amorphous InGaZnO4 with 6.9 OH per nm², surface Zn atom (bonded to 5 O; 2.5 Å below the adsorbate-free surface's top heavy atom) beside reacted AlMe3 (split into C2H6Al (on O) and CH3 (on Ga)), coverage 0.86 per nm² / PBEsol ΔSCF on r²SCAN+rVV10 geometries (remark: its lab check passed, but had no case like this; one small patch, and a learned potential made the glass; the surface is metastable, as it has a lower form; its calibration, in a metal, may not carry over; other products may be lower) / Zn 2p3/2 core-level binding energy (CLBE, from the surface's pre-adsorption vacuum level, aligned to one measured peak) 1025.78 eV
adsorbate-free wurtzite-type ZnO(10-10), surface Zn atom (bonded to O, and to 2 N of the adsorbate; 1.5 Å above the adsorbate-free surface's top heavy atom) beside the adsorbed product of the step Hf(NMe2)3* → Hf(NMe2)2* + NMe2* (earlier: Hf(NMe2)4 dissociates at its bond to NMe2), coverage 0.75 per nm² / HSE06 ΔSCF on r²SCAN+rVV10 geometries (remark: its lab check passed, but had no case like this; its calibration, in a metal, may not carry over; the product may have lower forms) / Zn 2p3/2 core-level binding energy (CLBE, from the surface's pre-adsorption vacuum level, aligned to one measured peak) 1027.62 eV